r²SCAN ΔSCF on r²SCAN+rVV10 geometries run on hydroxylated m-HfO2(001) at a bridging OH coverage of 7.6 nm⁻², O atom (bonded to C) of intact adsorbed CO, coverage = 0.95/nm2 (remark: its lab check passed, but had no case like this; less sure, as electrons probably drifted into a level that the hole pulls down) finished: O 1s core ionization energy (relative to the vacuum level of the surface with no adsorbate, calibrated using one experimental peak) = 540.45 eV, O 1s BE shift from the substrate signal = 5.15 eV, O 1s XPS shift due to final-state effects, measured from the substrate's own peak = 1.42 eV